{"compound": "monoclinic zirconium oxide", "system": "La_{Zr} center, charge 0, spin 1/2, about C1 symmetry, nucleus: Zr with 7 O at 2.03 to 2.47 Å, 2.05 Å from the atom with the most spin", "method": "r2SCAN on HSE06 geometries", "remark": "a lower, rearranged state exists; the isotropic part lacks core polarization; in a test radical the isotropic part was over 25% off the all-electron value", "axial hyperfine parameter b of ⁹¹Zr (defined by A∥ = a + 2b) [MHz]": 0.72}